With HSE12s, we obtain for Hf substituting for Ca (next to 6 As and 6 Cu) in Ca3Cu2Ni2As4 (P-3m1) (1 in 9) a density of states within about 0.4 eV of the Fermi level of 0.325 states/eV per atom.

Calculations on VTaO4 (I-4m2, #119) with DFT-r2SCAN yield a density of states within about 0.4 eV of the Fermi level of 0.264 states/eV per atom, a spin polarisation near the Fermi level of 95.92 % and a largest spin moment on one atom of 1.662 μB.